First-principles data

Compound  Case  Method  Remark  Atoms-in-molecules (AIM) charge on the Ge undergoing attack [e]  Partial charge (Bader) on the leaving S [e]  net atomic charge of the molecule's S from Bader analysis [e]  Bader effective charge of the H atom that undergoes transfer [e]
amorphous phase of GeS$_2$  reaction Ge-S + H2S → Ge-SH + H-S of one molecule with one Ge-S bond, one site picked for a low TS, d(Ge–S) = 2.15 Å, CN(attacked Ge) = 3 S, CN(leaving S) = 2 Ge, θ(Ge–S–Ge) = 105°, pre-reactive complex  r²SCAN+rVV10  a learned potential made the glass  1.38  -0.68  0.02  0.06